At the r2SCAN meta-GGA level, a neutral In self-interstitial (In_i) in tetragonal InHfMg2 (P4/mmm) (32-site supercell, all Δμ = 0 relative to the elemental phases) (remark: doubtful) shows an energy of formation of 2.12 eV.